Simulation summary

When monoclinic Ag$_{4}$ZnGe$_{2}$S$_{7}$ in No. 9 is calculated with HSE, the theoretical band gap is 1.91 eV.
We ran GGA-PBEsol on MoRu3 in P63/mmc and found that its theoretical band gap is 0.00 eV.
We ran HSE on tetragonal NdVO$_{4}$ in No. 141 (remark: 4f levels left out) and found that its theoretical band gap is 4.52 eV. In experiments on it, the optical gap is 3.72 eV (zircon, single crystal, 298 K, direct, from Urbach-edge fit, optical absorption).
When triclinic Cu$_{16}$Ga$_{15}$MoSe$_{24}$S$_{8}$ in No. 1 is calculated with HSE, the theoretical band gap is 1.12 eV.